First-principles data

## BaTiAs2 [P63/mmc]
PBEsol+DMFT results
maximum long-time d-shell magnetic moment in the paramagnetic phase: 0.044 μ_B
largest unscreened (instantaneous) d-shell local moment: 1.492 μ_B
quasiparticle mass renormalization: 1.093

## CoAlGe [Imma]
PBEsol+DMFT results
maximum long-time d-shell magnetic moment in the paramagnetic phase: 0.125 μ_B
largest unscreened (instantaneous) d-shell local moment: 1.329 μ_B
quasiparticle mass renormalization: 1.214

## ZrVMo2N4 [P2/m], ordered P2/m structure with 22% unlike-atom pairs
PBEsol+DMFT results
maximum long-time d-shell magnetic moment in the paramagnetic phase: 0.413 μ_B
largest unscreened (instantaneous) d-shell local moment: 1.788 μ_B
quasiparticle mass renormalization: 1.353

## Rh4NiCu [P3m1], under uniaxial strain of -1.6% in the [0001] direction
PBEsol+DMFT results
maximum long-time d-shell magnetic moment in the paramagnetic phase: 0.316 μ_B
largest unscreened (instantaneous) d-shell local moment: 1.308 μ_B
quasiparticle mass renormalization: 1.429